{"formula": "CoNiAs(110) surface", "sg": "F-43m", "case": "t_film = 9.5 Å", "xc": "WC", "theoretical band gap [eV]": 0.0}
{"formula": "TeAsCl", "case": "neutral Te vacancy defect (Vac(Te)) in a sheet, 36 atoms per supercell", "xc": "WC", "theoretical widest gap near the Fermi level [eV]": 1.205, "theoretical gap between filled and empty levels [eV]": 1.205}
{"formula": "TaMoSSe3", "sg": "P3m1", "case": "neutral Ta interstitial, 48-atom cell, from the pure elements", "xc": "PET-OMAD-S (machine-learned potential)", "remark": "doubtful: it includes the strain energy of another functional's geometry", "formation energy [eV]": 0.4}
{"formula": "LaIrCoSi2", "sg": "I-4m2", "case": "neutral Si vacancy defect (Vac(Si)), 25-atom simulation cell, with respect to the elemental phases", "xc": "HSE06", "remark": "doubtful: it includes the strain energy of another functional's geometry", "formation energy [eV]": 3.9}
{"formula": "Cd2ZnO3", "sg": "Imm2", "case": "Sb replacing Cd (Sb(Cd)), 1 of 10 replaced", "xc": "BEEF-vdW", "theoretical widest gap near the Fermi level [eV]": 0.757, "theoretical gap between filled and empty levels [eV]": 0.000}
{"formula": "SrLa3Zn2", "sg": "P4/mmm", "xc": "HSE06", "density of states within about 0.4 eV of the Fermi level [states/eV per atom]": 0.884}
{"formula": "V4GaGeC2", "sg": "P-6m2", "xc": "r2SCAN+D3(BJ)", "formation energy [eV per atom]": -0.6}
{"formula": "VRu3", "sg": "P63/mmc", "case": "(10-10) surface, 9.3 Å film", "xc": "r2SCAN", "mean distance to the nearest neighbour [Å]": 2.559, "distance between the film's outermost nuclei [Å]": 7.588, "shortest distance between two atoms [Å]": 2.528}
{"formula": "Ta3W4Mo2", "sg": "P-3m1", "xc": "r2SCAN+SOC", "density of states within about 0.2 eV of the Fermi level [states/eV per atom]": 0.406}
{"formula": "W2N3", "sg": "P63/mmc", "case": "B replacing N (B(N)) (3-fold site), 1 of 24 replaced", "xc": "HSE06", "density of states within about 0.4 eV of the Fermi level [states/eV per atom]": 0.145}
{"formula": "NbPt8(001) surface", "sg": "I4/mmm", "case": "t_film = 7.8 Å", "xc": "PBEsol", "density of states within about 0.2 eV of the Fermi level [states/eV per atom]": 1.062}
{"formula": "MgSc3Ru2(110) surface", "sg": "P4/mmm", "case": "t_film = 9.1 Å", "xc": "vdW-DF2", "theoretical band gap [eV]": 0.0}
{"formula": "CuMnSnSe4", "sg": "Imma", "case": "neutral Ne interstitial defect (Ne(i)), 28 atoms per supercell", "xc": "PBEsol+DMFT", "largest lasting moment of a d shell in the paramagnet [μB]": 4.227, "largest instantaneous moment of a d shell [μB]": 4.303}
{"formula": "MgYRh(010) surface", "sg": "Pnma", "case": "t_film = 8.1 Å", "xc": "r2SCAN+SOC", "surface energy [J/m²]": 1.3}
{"formula": "Ti2Sn3Se10", "sg": "C2/m", "case": "2D sheet, 1L", "xc": "rVV10", "work function [eV]": 5.9}
{"formula": "Sr6AlSb2(10-10) surface", "sg": "P-62m", "case": "t_film = 14.9 Å", "xc": "PBEsol", "surface energy [J/m²]": 0.4}
{"formula": "GeGaSbSe", "sg": "P3m1", "case": "2D sheet, 1L", "xc": "MS1", "mean electron effective mass [electron masses]": 0.17}
{"formula": "CdBi2S4", "sg": "C2/m", "xc": "r2SCAN", "formation energy [eV per atom]": -0.6}
{"formula": "NiTa2O6", "sg": "P42/mnm", "case": "P replacing Ni (P(Ni)), 1 of 4 replaced", "xc": "PBEsol", "net spin moment of the cell [μB]": 5, "largest spin moment on one atom [μB]": 1.403}
{"formula": "IrF4(010) surface", "sg": "Fdd2", "case": "t_film = 9.5 Å", "xc": "HSE06", "ionization potential [eV]": 7.5}
{"formula": "Rb2ReCl6(111) surface", "sg": "Fm-3m", "case": "t_film = 17.2 Å", "xc": "HSE06", "remark": "not the ground state", "net magnetic moment [μB per atom]": 0.3}
{"formula": "LaSi", "case": "(001) film, about 12 Å thick, with Zr for the outermost La", "xc": "PBEsol", "work function [eV]": 3.9}
{"formula": "Au4Ag3Bi", "sg": "Pmma", "xc": "r2SCAN+SOC", "remark": "doubtful", "density of states within about 0.4 eV of the Fermi level [states/eV per atom]": 0.278}
{"formula": "HfTi4C2N3", "sg": "C2/m", "case": "neutral N-on-C antisite defect (N(C)), 30-atom simulation cell, with respect to the elemental phases", "xc": "optPBE-vdW", "remark": "doubtful: it includes the strain energy of another functional's geometry", "formation energy [eV]": -1.7}